First-principles data

TlCaBr₃ (thallium calcium bromide) [Cmcm, no. 63] by r²SCAN+rVV10 => crystal density 5.07 g/cm³, formation energy with respect to competing phases -22 meV per atom, atomization energy per atom 3.59 eV/atom